First-principles data

formula	space group	case	method	remark	pair interaction energy E_int (negative values indicate attraction) [eV]
Ta8NiB6	C2/m	far pair	DFT-HSE06	doubtful: it includes the strain energy of another functional's geometry	-0.342
Re2Hf13Te10	C2/m	dopant pair: middle	r2SCAN+rVV10	doubtful	0.346
AlNb7B6	P-1	near pair	PET-MAD-S 1.6 (machine-learned potential)	-	0.065
Ca2Ta25C27	R-3m	far pair	DFT-PBEsol	doubtful	-0.046
Rh7MoNb8	Fmmm	near pair	HISS	doubtful: it includes the strain energy of another functional's geometry	-0.430
Ga12Al4AsN13P2	P3m1	far pair	PET-MAD-S 1.6 (machine-learned potential)	-	-1.576
Cu2As2ClF9	P1	far pair	TM	not the ground state; doubtful: it includes the strain energy of another functional's geometry	-0.498
Mg5CrSi6O18	P-1	middle pair	r2SCAN+rVV10	doubtful: it includes the strain energy of another functional's geometry	-0.048
Cd9SnSe8	Cm	close pair	r2SCAN+D3(BJ)-ATM	doubtful: it includes the strain energy of another functional's geometry	-1.719
ScMg11B4N12	Cm	distant pair	DFT-HSE06	doubtful: it includes the strain energy of another functional's geometry	-0.419
V6Ni6O19Cl2	P1	dopant pair: middle	r2SCAN+rVV10	doubtful: it includes the strain energy of another functional's geometry	-0.621
Rh5NiMg5P	P1	distant pair	mBEEF	doubtful: it includes the strain energy of another functional's geometry	0.114
Al25Sc2Ti9	Immm	dopant pair: middle	DFT-HSE06	doubtful: it includes the strain energy of another functional's geometry	-0.359
Ga7InAsP7	Pm	distant pair	DFT-PBEsol	doubtful: the cells may differ in a second way, such as a distortion that only some of them made, so their differences needn't come from the stated change	0.087
Ga4Mo7TaC4	C2/m	near pair	PET-OMAD-S (machine-learned potential)	-	0.052
Al7Ga7O12F2	R-3	distant pair	DFT-r2SCAN	doubtful	0.319
Pb6SbSnS8	P1	middle pair	WC	doubtful: it includes the strain energy of another functional's geometry	-0.021
Nb25La2C27	Immm	near pair	DFT-PBEsol	doubtful	-0.843
Al4Pt7Sn	Cm	near pair	HISS	doubtful: it includes the strain energy of another functional's geometry	1.441
Mn7FeAl8	I4/mmm	close pair	PET-OMat-S (machine-learned potential)	doubtful: the cells may differ in a second way, such as a distortion that only some of them made, so their differences needn't come from the stated change	-0.046
Zn4Cd2Be6Te11Br	P3m1	distant pair	DFT-HSE06	doubtful: it includes the strain energy of another functional's geometry	-1.783
PbCu6Pt2Sr4As7	Cm	distant pair	DFT-r2SCAN	doubtful: the cells may differ in a second way, such as a distortion that only some of them made, so their differences needn't come from the stated change	-0.210
Sc7BiTe2Se2	P1	middle pair	DFT-HSE06	doubtful: it includes the strain energy of another functional's geometry	-1.850
Mg7CuSi4	Cm	middle pair	DFT-PBEsol	doubtful: the reference from which the result counts may be unsound	0.682
Ga7CuTe9	P1	middle pair	BEEF-vdW	doubtful: it includes the strain energy of another functional's geometry	-2.330
Ti7TaN4	Immm	near pair	mBEEF	doubtful: it includes the strain energy of another functional's geometry	0.121
Ag9Au2Pt16	Imm2	near pair	DFT-HSE06	doubtful: it includes the strain energy of another functional's geometry	0.001
Pt16Sn2W9	C2/m	dopant pair: middle	DFT-HSE06	doubtful: it includes the strain energy of another functional's geometry	0.106
Rh6Sn6SbS5	P1	close pair	DFT (LDA)	doubtful: it includes the strain energy of another functional's geometry	-0.265
MoTa7Si4	Imma	distant pair	DFT (LDA)	doubtful: it includes the strain energy of another functional's geometry	-0.015
PbRh8Ge5Si2	P1	near pair	PET-MAD-S 1.6 (machine-learned potential)	doubtful: the cells may differ in a second way, such as a distortion that only some of them made, so their differences needn't come from the stated change	0.026
Zn2V9Si16	P1	near pair	DFT-PBEsol	doubtful	0.151